r2SCAN meta-GGA run on aluminum nitride finished: net moment = 0.00 μB per atom
an optimally tuned hybrid (PBE-based, with a spin-orbit correction) run on indium phosphide finished: calculated excess of the least direct gap over the band gap, by the optimally tuned hybrid = 0.00 eV
r2SCAN+rVV10 run on SrAlSiH in P3m1, (11-20) surface finished: surface energy = 1.13 J/m²
r2SCAN+rVV10 run on Os2B3 in P63/mmc finished: density = 14.42 g/cm³, energy above competing phases = -30 meV/atom, cohesive energy = 7.49 eV/atom, states at Fermi level = 0.16 per eV per atom [experimental value: density 14.48 g/cm³ (hexagonal, theoretical density)]
r2SCAN meta-GGA run on Ca15CoS16 in I4/mmm finished: largest atomic moment = 2.57 μB, magnetisation = 0.05 T, lead of parallel spins over the best other order = 5 meV per magnetic atom
r2SCAN, against HSE06's band edges run on cubic ordered Cd0.25Zn0.75Se in P-43m, P_Se finished: defect's acceptor level, above the valence-band top = 0.59 eV, defect's deepest level, from the nearer band edge = 0.59 eV
a fit to the RPA's screening (on r2SCAN's bands) run on beta-vanadium pentoxide finished: inverse range of the screening = 1.37 Å⁻¹
r2SCAN+rVV10 run on tetragonal Co2Ge2Sr in I4/mmm, (001) surface finished: surface energy = 1.24 J/m²
r2SCAN+rVV10 run on orthorhombic B2Mo2Os in Pnnm, (100) surface finished: surface energy = 3.63 J/m²
r2SCAN meta-GGA run on cubic Cu26Ta in Fm-3m finished: density = 9.60 g/cm³, energy above competing phases = 57 meV/atom, cohesive energy = 3.99 eV/atom, states at Fermi level = 0.50 per eV per atom
r2SCAN+rVV10 run on cubic In2LiRh in Fm-3m, (111) surface, different surface termination finished: surface energy = 1.14 J/m²
r2SCAN+rVV10 run on orthorhombic CeRhSi2 in Cmcm, (010) surface, different surface termination finished: surface energy = 2.11 J/m²
r2SCAN, against HSE06's band edges run on gallium nitride, Mn_Ga finished: defect's donor level, below the conduction-band bottom = 1.84 eV, defect's acceptor level, above the valence-band top = 2.10 eV, defect's deepest level, from the nearer band edge = 1.36 eV
r2SCAN meta-GGA run on orthorhombic AuSc2 in Pnma, (112) surface finished: work function = 3.64 eV
r2SCAN meta-GGA run on cubic LiReSc2 in Fm-3m finished: density = 6.63 g/cm³, cohesive energy = 4.27 eV/atom, states at Fermi level = 0.564 per eV per atom
HSE06 hybrid DFT run on HfSi31 in I-43m finished: volume = 20.6 Å³ per atom
r2SCAN+rVV10 run on cubic Cu2HfZn in Fm-3m, (221) surface finished: surface energy = 2.32 J/m²
r2SCAN meta-GGA run on Sc2Au2Sn in P4/mbm, (211) surface finished: work function = 4.01 eV
r2SCAN+rVV10 run on tetragonal AlZn3 in I4/mmm, (110) surface finished: work function = 4.31 eV
r2SCAN meta-GGA run on tetragonal Ga2LaMg2 in P4/mmm finished: density = 4.71 g/cm³, energy above competing phases = 38 meV/atom, cohesive energy = 3.09 eV/atom, states at Fermi level = 0.49 per eV per atom
r2SCAN+rVV10 run on D022-scandium trialuminide, (112) surface finished: work function = 3.76 eV
r2SCAN meta-GGA run on cubic CoMg26O27 in Fm-3m, (110) surface finished: surface energy = 1.09 J/m²
r2SCAN+rVV10 run on trigonal AlBaGeH in P3m1 finished: energy of formation = -0.66 eV per atom
r2SCAN meta-GGA run on RuSi31 in I-43m finished: volume = 20.1 Å³ per atom
r2SCAN meta-GGA run on tetragonal CeMg2Si2 in P4/mmm finished: net moment = 0.00 μB per atom
r2SCAN meta-GGA run on orthorhombic CdIr2Zr2 in Immm, (011) surface finished: work function = 3.79 eV
r2SCAN+rVV10 run on LaOs4B4 in P42/n finished: volume = 12.8 Å³ per atom
r2SCAN+rVV10 run on tetragonal LiSn3 in I4/mmm, (116) surface finished: surface energy = 0.53 J/m²
r2SCAN+rVV10 run on hP12-tungsten diboride finished: energy of formation = -0.34 eV per atom
r2SCAN+rVV10 run on HfAu2Zn in Fm-3m, (211) surface finished: surface energy = 1.79 J/m²
r2SCAN+rVV10 run on rhombohedral AuBa2BrO2 in R-3m finished: net moment = 0.00 μB per atom
r2SCAN meta-GGA run on AgMg26O27 in I4/mmm (remark: the magnetic order is undecided) finished: largest atomic moment = 0.46 μB, magnetisation = 0.02 T